Simulation summary

crystal & symmetry & case & method & remark & surface energy [J/m2] \\
\hline
YZr$_{5}$In$_{6}$(001) & Immm, No. 71 & 13.4 Å slab & DFT-PBEsol & - & 1.45 \\
Mn$_{2}$Ga$_{2}$Sn(0001) & P$\bar{3}$m1, No. 164 & 9.9 Å slab & DFT (LDA) & doubtful: it includes the strain energy of another functional's geometry & 1.88 \\
Y$_{6}$Zn$_{5}$Al(010) & Cmmm, No. 65 & 15.0 Å slab & hybrid DFT (HSE06) & doubtful: it includes the strain energy of another functional's geometry & 1.14 \\
MgZnS2 & P3m1 & (11-20) surface, 9.7 Å film & PBEsol+D3 & doubtful: it includes the strain energy of another functional's geometry & 0.68 \\
Cr3C2 & R-3c & (0001) surface, 4.5 Å film & DFT (r2SCAN) & doubtful & 2.83 \\
LaNiGe(11$\bar{2}$0) & P6$_{3}$/mmc, No. 194 & 8.2 Å slab & PET-OMat-S (machine-learned potential) & - & 1.19 \\
Sr$_{2}$Au$_{2}$Al(100) & Fdd2, No. 43 & 8.1 Å slab & r²SCAN+D4+SOC & doubtful: it includes the strain energy of another functional's geometry & 0.79 \\
Y$_{3}$Sc$_{2}$(11$\bar{2}$0) & R$\bar{3}$m, No. 166 & 6.8 Å slab & hybrid DFT (HSE06) & doubtful: it includes the strain energy of another functional's geometry & 1.13 \\
Sc$_{4}$PdGa$_{3}$(110) & P4/mmm, No. 123 & 7.0 Å slab & DFT (r2SCAN) & - & 1.32 \\
NbRh(110) & Pmma, No. 51 & 7.8 Å slab & hybrid DFT (HSE06) & doubtful: it includes the strain energy of another functional's geometry & 2.59 \\
Nb2NiAl3 & P63/mmc & (10-10) surface, 13.3 Å film & SOGGA & doubtful: it includes the strain energy of another functional's geometry & 2.44 \\
HfMoO$_{4}$(110) & I4$_{1}$/amd, No. 141 & 3.5 Å slab & r²SCAN+D3(BJ)-ATM & - & 1.34 \\